Calculated properties

tetragonal P42/nmc Hf0.75Zr0.25O2 with Sc substituting 6.25% of the cation sites and charge-compensating vacancies on 1.56% of the O sites, zero stress, one Hf23Zr7Sc2O63 special quasirandom structure (SQS) by PBEsol (remark: the same calculation in r2SCAN+rVV10 missed its lab check; functionals disagree widely) → mean strain-clamped static permittivity, electronic plus ionic 66.3, lowest principal static κ at fixed strain 19.9, intermediate principal static dielectric constant (strain-clamped) 75.3, largest principal low-frequency dielectric constant, clamped (fixed strain) 103.6
TiO2 (rutile), (001) film at 0% biaxial strain, space group I212121, the ideal rutile cell's axes a ≤ b, single domain at 0 K and fixed strain by PBEsol (remark: the same calculation in r2SCAN+rVV10 missed its lab check; functionals disagree over twofold along one direction; its symmetry isn't settled; undoped rutile TiO2 comes out much too soft) → mean static dielectric constant ε0 489, out-of-plane ε(0) 880, static relative permittivity along the a axis 291, static relative permittivity along the b axis 291, static permittivity εc 880
Si-doped monoclinic HfO2 (P21/c) with 6.25% of cation sites substituted, in-plane lattice fixed to the polar phase's (001) plane at -2% biaxial strain, most stable orientation of this phase, one Hf30Si2O64 special quasirandom structure by LDA (remark: not checked against measurements) → mean strain-clamped static permittivity, electronic plus ionic 17.3, static κ normal to the film at fixed strain, long axis out-of-plane, 2-fold axis in-plane 14.7, average high-frequency dielectric constant ε∞ 4.96, lowest principal static κ at fixed strain 14.5, intermediate principal static dielectric constant (strain-clamped) 18.3, largest principal low-frequency dielectric constant, clamped (fixed strain) 19.2
Er-doped monoclinic Hf0.5Zr0.5O2 (P21/c) with Er on 6.25% of cation sites and charge-compensating vacancies on 1.56% of O sites, in-plane lattice fixed to the polar phase's (001) plane at -2% biaxial strain, most stable orientation of this phase, one Hf15Zr15Er2O63 special quasirandom structure by r2SCAN (remark: not checked against measurements) → mean strain-clamped static permittivity, electronic plus ionic 17.6, static κ normal to the film at fixed strain, long axis out-of-plane, 2-fold axis in-plane 15.4, average high-frequency dielectric constant ε∞ 4.65, lowest principal static κ at fixed strain 15.1, intermediate principal static dielectric constant (strain-clamped) 18.5, largest principal low-frequency dielectric constant, clamped (fixed strain) 19.1
Ca-doped monoclinic Hf0.5Zr0.5O2 (P21/c) with Ca on 3.12% of cation sites and charge-compensating vacancies on 1.56% of O sites, in-plane lattice fixed to the polar phase's (111) plane at +1% biaxial strain, most stable orientation of this phase, one Zr16Hf15CaO63 special quasirandom structure by r2SCAN+rVV10 (remark: not checked against measurements) → mean strain-clamped static permittivity, electronic plus ionic 19.6, clamped out-of-plane static dielectric constant, long axis tilted ~55° and 2-fold axis ~55° from the film normal, the normal lying within the obtuse angle 21.1, average high-frequency dielectric constant ε∞ 4.84, lowest principal static κ at fixed strain 17.3, intermediate principal static dielectric constant (strain-clamped) 20.0, largest principal low-frequency dielectric constant, clamped (fixed strain) 21.4
monoclinic ZrO2, space group P21/c, anion-doped with nitrogen (3.12% of anion sites) and containing 1.56% compensating oxygen vacancies, pseudomorphic to the polar phase's (001) plane biaxially strained by -2%, adopting its own minimum-energy orientation, Zr32O61N2 cell by PBEsol (remark: not checked against measurements) → mean strain-clamped static permittivity, electronic plus ionic 19.6, static κ normal to the film at fixed strain, long axis out-of-plane, 2-fold axis in-plane 16.9, average high-frequency dielectric constant ε∞ 5.43, lowest principal static κ at fixed strain 16.7, intermediate principal static dielectric constant (strain-clamped) 20.7, largest principal low-frequency dielectric constant, clamped (fixed strain) 21.3
tetragonal P42/nmc Hf0.5Zr0.5O2 with Er substituting 18.8% of the cation sites and charge-compensating vacancies on 4.69% of the O sites, zero stress, one Hf13Zr13Er6O61 special quasirandom structure (SQS) by r2SCAN (remark: the same calculation in r2SCAN+rVV10 missed its lab check; the tetragonal cell is distorted, and is tetragonal only on average; nearer to cubic than to tetragonal) → mean strain-clamped static permittivity, electronic plus ionic 30.9, lowest principal static κ at fixed strain 26.8, intermediate principal static dielectric constant (strain-clamped) 27.0, largest principal low-frequency dielectric constant, clamped (fixed strain) 38.9
O-deficient Sc-doped monoclinic ZrO2 (P21/c), 6.25% of cations replaced by Sc, 1.56% of O sites vacant to balance the dopant and 1.56% more vacant and uncompensated, zero stress, one Zr30Sc2O62 special quasirandom structure (SQS) by PBEsol (remark: not checked against measurements) → mean strain-clamped static permittivity, electronic plus ionic 20.3, average high-frequency dielectric constant ε∞ 5.45, lowest principal static κ at fixed strain 17.1, intermediate principal static dielectric constant (strain-clamped) 21.2, largest principal low-frequency dielectric constant, clamped (fixed strain) 22.8